Calculated properties

- Cu₅Pd₅Y₂ (#47), Sr_{Y} defect (18-fold site), 1-in-4 replacement: r²SCAN substitutional energy 0.90 eV
- Ti2PtNiCu2Al2 (P-4m2), Mn substituting for Ti, 1 in 8: PBEsol substitutional energy 1.43 eV
- Al₄Pd₂LaSi (#129), Ga_{Si} defect, 1-in-4 replacement: OFR2 (remark: doubtful: it includes the strain energy of another functional's geometry) substitutional energy 0.29 eV
- Zn₂MgO₃ (#38), Sn_{Zn} defect (site 3 of 4), 1-in-8 replacement: rVV10 substitutional energy 1.86 eV
- CuO (P42/mmc), W substituting for Cu, 1 in 16: r2SCAN+rVV10 (remark: doubtful: it includes the strain energy of another functional's geometry) substitutional energy -0.37 eV
- RhP₃ (rhodium triphosphide) (#204), Ag_{Rh} defect, 1-in-8 replacement: r2SCAN+rVV10 substitutional energy 4.23 eV
- MgMoN2 (P63/mmc), Ga substituting for Mg, 1 in 8: HSE06 (remark: doubtful: it includes the strain energy of another functional's geometry) substitutional energy 3.56 eV
- AuCo₂S₄ (#141), Cu_{Au} defect, 1-in-4 replacement: PBEsol (remark: doubtful: it relaxed to a cell whose proportions differ from the given one's by over 8%) substitutional energy -0.63 eV
- KMo2O2Cl7 (C2/c), S substituting for Cl (site 4 of 4), 1 in 14: WC (remark: doubtful: it includes the strain energy of another functional's geometry) substitutional energy 1.25 eV
- A15 IrNb₃, Cu_{Ir} defect, 1-in-8 replacement: PBEsol substitutional energy 2.04 eV
- AgTi₂ (#139), Na_{Ti} defect, 1-in-18 replacement: vdW-DF-cx (remark: doubtful: it includes the strain energy of another functional's geometry) substitutional energy 2.41 eV
- β-B₃Si, Ni_{Si} defect (site 1 of 2), 1-in-8 replacement: SOGGA11 (remark: doubtful: it includes the strain energy of another functional's geometry) substitutional energy 2.09 eV
- Si₅C (#10), Ga_{Si} defect (site 3 of 5), 1-in-20 replacement: MACE-MPA-0 (machine-learned potential) substitutional energy 0.17 eV
- TiSn2S2Se4 (P-3m1), P substituting for Se (next to 3 Ti), 1 in 16: LDA (remark: doubtful: it includes the strain energy of another functional's geometry) substitutional energy 1.45 eV
- In₂CuPSe₂ (#119), Zn_{Cu} defect, 1-in-5 replacement: N12 substitutional energy 0.03 eV
- CoPdSi (P4/nmm), Al substituting for Si, 1 in 8: r²SCAN substitutional energy 0.37 eV
- Zr₇Hf₂ (#189), Ti_{Hf} defect, 1-in-6 replacement: PBEsol substitutional energy 0.06 eV
- PdGeSe₃ (#12), Ga_{Ge} defect, 1-in-6 replacement: r2SCAN+rVV10 substitutional energy -0.17 eV
- ordered AgGaSe₁.₅Te₀.₅ (#5), Ge_{Ga} defect, 1-in-8 replacement: r²SCAN substitutional energy 1.77 eV
- ordered PtNiGe₀.₅Si₀.₅ (#99), Co_{Ni} defect, 1-in-8 replacement: optB88-vdW (remark: doubtful: it includes the strain energy of another functional's geometry) substitutional energy 0.15 eV
- CuSr₂O₂Cl (#166), S_{O} defect, 1-in-8 replacement: r²SCAN substitutional energy 2.30 eV
- AlGaIn₄Sb₆ (#5), Tl_{In} defect (site 1 of 4), 1-in-12 replacement: r²SCAN (remark: doubtful: the cells may differ in a second way, such as a distortion that only some of them made, so their differences needn't come from the stated change) substitutional energy 0.29 eV
- Zr6RuBi2 (P31m), Hf substituting for Zr (14-fold site), 1 in 18: r2SCAN+SOC (remark: doubtful: it includes the strain energy of another functional's geometry) substitutional energy 0.07 eV
- Cu₄Hf₃Si₄ (#12), In_{Si} defect (3-fold site), 1-in-12 replacement: PET-OMAD-S (machine-learned potential) substitutional energy 1.77 eV
- In₄NPAs₂ (#111), Ge_{As} defect, 1-in-8 replacement: PET-OMat-S (machine-learned potential) substitutional energy 1.10 eV
- Al₂Ag₃Au₃ (#189), Cu_{Au} defect, 1-in-9 replacement: PET-OMAD-S (machine-learned potential) substitutional energy 0.43 eV
- BiCu₂O₄ (#15), Te_{Bi} defect, 1-in-4 replacement: SevenNet-0 (machine-learned potential) substitutional energy 1.01 eV
- HgKRbTe (#216), Li_{K} defect, 1-in-8 replacement: LDA (remark: doubtful: it includes the strain energy of another functional's geometry) substitutional energy 0.48 eV
- BiGaTe₂ (#166), P_{Te} defect, 1-in-14 replacement: r²SCAN (remark: doubtful) substitutional energy 0.64 eV
- Ga₅Ta₆ (#194), Cd_{Ga} defect (next to 8 Ta), 1-in-20 replacement: PET-OMAD-S (machine-learned potential) substitutional energy 1.56 eV
- MgHgO2 (R-3m), Cu substituting for Mg, 1 in 13: PBEsol substitutional energy 5.13 eV
- Ni₅Pt₃Ge₃Si₅ (#8), Ru_{Ni} defect (next to 3 Ge, 3 Ni, 1 Pt and 3 Si), 1-in-10 replacement: PBEsol substitutional energy -0.13 eV